NiV (space group I4_1/amd) by r2SCAN -> DOS within ~0.2 eV of EF 0.810 states/eV per atom, mean Fermi velocity ⟨vF⟩ 2.884 10⁵ m/s, spin polarization near the Fermi level 30.69 %, largest single-site spin moment (m_max) 1.151 μ_B, relative energy E_rel vs. the CsCl-type polymorph -58.04 meV atom⁻¹
Co2Fe9Pt (space group P4/mmm) by SevenNet-0 (machine-learned potential) (remark: doubtful: it relaxed to a cell whose proportions differ from the given one's by over 8%) -> bulk modulus B0 239 GPa
CoCu2Sc (space group P4/mmm), in the unit cell of ScIr2Co by vdW-DF2 -> magnetic moment per atom 0.00 μ_B/atom
cation-ordered rock salt lithium orthoniobate by DD-RSH-CAM -> theoretical Eg^dir 7.298 eV
Cs2NaVI6 (space group P-3m1), +4.5% shear strain between [1-100] and [0001] by PBEsol -> spin polarization near the Fermi level 100 %, largest single-site spin moment (m_max) 1.930 μ_B, strain energy Es 0.444 meV atom⁻¹, shearing stress (τ) 0.078 GPa
LiNaO2Zn (space group P3m1), under uniaxial strain of -3.6% in the [0001] direction by MACE-MPA-0 (machine-learned potential) -> strain energy Es 4.922 meV atom⁻¹, uniaxial stress (tension positive) -3.804 GPa
bismuth selenochloride (BiSeCl) (space group P2_1/m) by HSE06+D3 -> atomic volume 30.7 Å^3/atom
kesterite-type Cu2GeTe4Zn, under uniaxial strain of +1% in the [001] direction by r2SCAN -> length of lattice vector a 6.002 Å, cell length c 12.11 Å, theoretical density 5.904 g cm⁻³, ⟨dNN⟩ 2.582 Å, shortest Te–X distance (X in the first shell) 2.558 Å, first-shell Te bond distance (max.) 2.649 Å; vs lab value: unstrained Cu2GeTe4Zn (stannite, I-42m): density 6.067 g/cm³ (300 K, X-ray)
BaCu2P2 (space group P4/nmm) by r2SCAN -> theoretical Eg 0.00 eV
GaTi5 (space group Cmmm) by r2SCAN+SOC -> formation energy per atom -0.21 eV per atom
C11H12FIN4O3 (space group P1) by HSE06+D3 -> theoretical Eg^dir 4.135 eV, reciprocal of the direction-averaged inverse hole effective mass 2.507 m₀
GaNaSi (space group P4/nmm) by r2SCAN -> atomic volume 20.6 Å^3/atom
Co3AuNi4 (space group Cm) by PET-OMat-S (machine-learned potential) -> formation energy per atom 0.11 eV per atom
Na2O4PTl (space group I-42m) by LAK -> average electron effective mass 0.67 m₀
W5MoN6 (space group P3m1), -2% biaxial strain in the (0001) plane by WC -> DOS within ~0.4 eV of EF 0.644 states/eV per atom
MoWIr6Ge8 (space group R3) by r2SCAN -> atomic volume 15.5 Å^3/atom